Simulation summary

- SnSiO4 (Pmn21), (100) surface, 4.4 Å film: GGA-PBEsol conduction band minimum below the vacuum level 6.8 eV
- cubic elemental iron (Fe) (Fm-3m, no. 225), (110) surface plane, 7.2 Å film: GGA-PBEsol (remark: doubtful) E_vac − E_F 4.5 eV [experimental value: Fe (phase not stated): work function = 4.5 eV (single crystal, (110) face, stepped surface)]
- rhombohedral vanadium trifluoride (VF3) (R-3c, no. 167), hafnium substituting for vanadium, 12.5% Hf: BLYP net spin magnetization integrated over the cell 15 μ_B, maximum local spin moment 2.052 μ_B
- (100)-oriented tetragonal In2AlSb3 surface (I-4m2, no. 119), 6.8 Å film: PBEsol+D3(BJ) conduction band minimum below the vacuum level 4.4 eV
- orthorhombic Ga3Al3P5As (Pmm2, no. 25), tin substituting for phosphorus (site 1 of 3), 1 in 10: HSE06+D3(BJ) (remark: doubtful) net spin magnetization integrated over the cell 0.500 μ_B, maximum local spin moment 0.163 μ_B
- (001)-oriented orthorhombic Cu2MnSn surface (Cmcm, no. 63), 6.5 Å film: WC D(E) averaged from about 0.2 eV below to about 0.2 eV above E_F 0.497 states/eV per atom, maximum local spin moment 4.019 μ_B
- (010)-oriented orthorhombic ordered NbAs0.5P0.5 surface (Imm2, no. 44), 3.4 Å film: GGA-PBE γ_surf 1.8 J/m^2
- triclinic Ta6NbSbN8O8 (P1, no. 1): GGA-PBE (remark: doubtful) hole effective mass (harmonic mean over directions) 1.973 m0
- rhombohedral VCoNiSi3 (R3m, no. 160): GGA-PBEsol lowest optical phonon frequency at Γ (imaginary shown as negative) 146.7 cm⁻¹
- PbSb2O6-type SrSb2O6 (P-31m), (10-11) surface, 3.5 Å film: HSE06@PBE ionization energy 7.8 eV
- rhombohedral SnHfO3 (R-3, no. 148), 2D sheet, 1 layer: DFT-LDA ionization energy 5.6 eV
- monoclinic HfNbSe4 (P2/m, no. 10), 2D sheet, 2 layers: GGA-PBEsol calculated bandgap energy 0.0 eV
- Pb3S2Se (P-1), As substituting for S (site 3 of 3), 1 in 12: r²SCAN (remark: doubtful) substitution energy E_sub 1.7 eV
- tetragonal SrCu2O2 (I41/amd, no. 141), nitrogen substituting for oxygen, 25% N: rSCAN calculated largest energy gap near the Fermi level 1.371 eV, calculated HOMO-LUMO energy gap ΔE_HL 0.000 eV [experimental value: SrCu2O2 (I41/amd): band gap = 3.2 eV (p-type)]
- trigonal InGa3Se2S2 (P3m1, no. 156), neutral indium vacancy, 32-atom cell: PBE+D3(BJ) calculated largest energy gap near the Fermi level 0.930 eV, calculated HOMO-LUMO energy gap ΔE_HL 0.000 eV
- FeB-type lanthanum monosilicide, neutral lanthanum vacancy, 32-atom cell: r²SCAN (remark: doubtful: the average over energy may be far from the value at the Fermi level itself, and can even change the other way) D(E) averaged from about 0.4 eV below to about 0.4 eV above E_F 0.750 states/eV per atom